At the hybrid DFT (HSE06) level, K5H4F in R-3m (+1.2% shear strain between [0001] and [11-20]) shows a theoretical band gap of 4.53 eV.
At the HSE06+BSE level, CdMg7S5Se3 in P3m1 shows a refractive index at 589 nm with excitons of 2.313.
According to MACE-MPA-0 (machine-learned potential), ordered MgS0.6Se0.4 in Cm has a shear modulus (Hill average) of 18.10 GPa, a Young's modulus (Hill average) of 48.73 GPa, a highest zone-centre vibration of the computed cell of 337.3 cm⁻¹, a Poisson's ratio (Hill average) of 0.346, a longitudinal speed of sound in a polycrystal of 5.528 km/s and a transverse speed of sound in a polycrystal of 2.684 km/s.
According to SevenNet-l3i5 (machine-learned potential), MgZnGeO4 in Imma has a formation energy of -1.91 eV per atom.
At the PET-OMAD-S (machine-learned potential) level, In2Se5 in I4/m shows a formation energy of -0.33 eV per atom.
According to r2SCAN+rVV10, NaInSe2 in P-3m1 ((0001) in-plane biaxial strain of -3%) has a theoretical smallest direct gap of 1.892 eV.
At the DFT-PBEsol level, V4FeW3 in Im-3m (sheared by +5.4% between the [110] and [001] axes) (remark: without LO-TO splitting) shows a highest zone-center phonon frequency of 332 cm⁻¹.
At the hybrid DFT (HSE06) level, Sc4PAsBi2 in P2/m (sheared by +3.6% between the [010] and [001] axes) shows a theoretical band gap of 0.00 eV.
According to r2SCAN+D3(BJ), Hf3TeSe5 in P31m (remark: without LO-TO splitting) has a highest zone-center phonon frequency of 216 cm⁻¹.
At the r2SCAN+SOC level, Cd3PCl3 in Pm shows a hole mass (harmonic mean over directions) of 0.383 m_e.
According to DFT (LDA), TlVF6 in R-3m has a lowest optical phonon at the zone centre (negative if imaginary) of -59.90 cm⁻¹.
At the MS-PBEl level, Zr2CoSi2 in C2/m (+1.6% strain along [010], no Poisson relaxation) shows a density of states within about 0.2 eV of the Fermi level of 0.693 states/eV per atom.
At the PET-MAD-S 1.6 (machine-learned potential) level, InGaAl2N4 in Pmm2 shows a volume of 11.8 Å³ per atom.
According to DFT (r2SCAN), NiIn2 in Fm-3m ((001) in-plane biaxial strain of +1%) has a density of states within about 0.2 eV of the Fermi level of 0.434 states/eV per atom, a mean Fermi velocity of 9.960 10⁵ m/s, an energy relative to the unstrained cell of 2.018 meV/atom and a mean in-plane stress, positive in tension of 1.618 GPa.
According to r2SCAN+D3(BJ), ZrTi2S2Se4 in P3m1 has a formation energy of -1.47 eV per atom.
According to PET-OMat-S (machine-learned potential), Mg3Sc3Rh2 in P-62m (remark: without LO-TO splitting) has a highest zone-center phonon frequency of 286 cm⁻¹.
According to PET-MAD-S 1.6 (machine-learned potential), CaZnAl in F-43m has a volume of 24.1 Å³ per atom.
At the DFT-PBEsol level, BaCaZnBi2 in Cmc21 ((001) in-plane biaxial strain of +1.5%) shows a volume of 32.6 Å³ per atom.
According to SevenNet-0 (machine-learned potential), Hf2Ti3Ir in R-3m has a shear modulus (Hill average) of 17.40 GPa, a Young's modulus (Hill average) of 50.17 GPa, an elastic constant C11 of 145.6 GPa, an elastic constant C12 of 123.6 GPa, an elastic constant C13 of 146.7 GPa and an elastic constant C33 of 245.3 GPa.
According to GFN1-xTB (tight binding), zinc-blende GaAs in F-43m (+1.5% uniaxial deformation along [001]) has an energy relative to the unstrained cell of 0.948 meV/atom and a uniaxial stress, positive in tension of 0.849 GPa.
At the TASK level, ordered Sn0.1Si0.9 in I-4 (using the GeSi9 cell parameters) shows a theoretical band gap of 0.95 eV.
According to hybrid DFT (HSE06), Mg3ZnO4 in Pmmm (-3% uniaxial strain along [010], other dimensions held) has a theoretical smallest direct gap of 5.732 eV.
At the GFN1-xTB (tight binding) level, Cu7Sn in Fm-3m (remark: without LO-TO splitting) shows a highest zone-center phonon frequency of 215 cm⁻¹.
At the PET-OMat-S (machine-learned potential) level, TaMoAsP in Imm2 shows a lowest optical phonon at the zone centre (negative if imaginary) of 124.6 cm⁻¹.